Computed values

Task: estimate the HSE06@PBE result for BaSrBi4O12 (space group P2/m).
Answer: computed minimum direct band gap 2.565 eV